Computed values

When atomic C_ads on the (111) face of Al (Fm-3m) (unreconstructed stepped (332) surface with 13.1 Å wide terraces separated by close-packed, {111}-microfaceted B steps, one C every 8.5 Å along the step direction) is calculated with r2SCAN+rVV10 on rescaled PBEsol geometries (remark: this method missed its lab check; sensitive to the k-mesh), the terrace-to-step segregation energy (lowest-energy site on each, positive for enrichment at steps) is 0.30 eV, the ΔE_step per unit step length (C, terrace → step) is -35 meV/Å, the base-10 logarithm of the occupation of the most favourable step site relative to the most favourable terrace site (dilute Boltzmann approximation, 25 °C) is 5.0, the base-10 logarithm of the occupation of the most favourable step site relative to the most favourable terrace site (dilute Boltzmann approximation, 200 °C) is 3.2 and the base-10 logarithm of the occupation of the most favourable step site relative to the most favourable terrace site (dilute Boltzmann approximation, 400 °C) is 2.2.

We ran r2SCAN+rVV10 on rescaled PBEsol geometries on the solute element Ge at the (100)-oriented free surface of Cu (Fm-3m) (on unreconstructed stepped (9 -1 1) with 11.4 Å terraces and step edges parallel to [011], one Ge every 7.6 Å along the step direction) (remark: this method missed its lab check) and found that its terrace-to-step segregation energy (lowest-energy site on each, positive for enrichment at steps) is 0.19 eV, its ΔE_step per unit step length (Ge, terrace → step) is -26 meV/Å, its base-10 logarithm of the occupation of the most favourable step site relative to the most favourable terrace site (dilute Boltzmann approximation, 25 °C) is 3.3, its base-10 logarithm of the occupation of the most favourable step site relative to the most favourable terrace site (dilute Boltzmann approximation, 200 °C) is 2.1 and its base-10 logarithm of the occupation of the most favourable step site relative to the most favourable terrace site (dilute Boltzmann approximation, 400 °C) is 1.4.

When the solute element Cu at the (111)-oriented free surface of Rh (Fm-3m) (unreconstructed stepped (332) surface with 12.3 Å wide terraces separated by close-packed, {111}-microfaceted B steps, one Cu every 8.0 Å along the step direction) is calculated with PBEsol (remark: the same calculation in r2SCAN+rVV10 missed its lab check), the terrace-to-step segregation energy (lowest-energy site on each, positive for enrichment at steps) is 0.26 eV, the ΔE_step per unit step length (Cu, terrace → step) is -32 meV/Å, the base-10 logarithm of the occupation of the most favourable step site relative to the most favourable terrace site (dilute Boltzmann approximation, 25 °C) is 4.4, the base-10 logarithm of the occupation of the most favourable step site relative to the most favourable terrace site (dilute Boltzmann approximation, 200 °C) is 2.8 and the base-10 logarithm of the occupation of the most favourable step site relative to the most favourable terrace site (dilute Boltzmann approximation, 400 °C) is 1.9.